Computed values

crystal; symmetry; method; remark; net magnetization [μ_B/atom]
In2TiHf3C2; #156; r²SCAN; -; 0.0
Zr5C3As2; #166; r²SCAN; -; 0.0
TaBa2N3; #15; r²SCAN; -; 0.0
YIr4B4; P42/n; r²SCAN; -; 0.0
Al3Se2S2; #12; r²SCAN+rVV10; -; 0.0
Zr4Sb3; #220; r²SCAN; -; 0.0
GaZr3N; #63; r²SCAN; -; 0.0
AlLaSi; #109; r²SCAN; -; 0.0
Li2GeOS2; Cmc21; r²SCAN; -; 0.0
Ga2CaTe4; #66; r²SCAN; -; 0.0
ScNH3Cl3; #2; r²SCAN; -; 0.0
InZn2AgTe4; #82; r²SCAN; -; 0.0
Y2O4; #12; HSE; -; 0.0
Sr2PdSn6; P-3m1; r²SCAN; -; 0.0
LiMg3P3O11; #62; r²SCAN; -; 0.0
cubic LaAlO3; Pm-3m; r²SCAN; -; 0.0
AlCr3C2 MAX phase; -; GGA-PBEsol; -; 0.2
Cu2Te2Se; #2; r²SCAN; -; 0.0
NbTa15Cr16O88; #160; r²SCAN+rVV10; -; 0.0
HfZr2C3; P-3m1; LDA; -; 0.0
Ce2CaP3; #164; r²SCAN; the magnetic order is undecided; 0.2
LiNi4Ge2; P42/mnm; r²SCAN; -; 0.0
Nb4AlC2; Cmcm; r²SCAN+rVV10; -; 0.0
OsK4O4; #12; r²SCAN; -; 0.0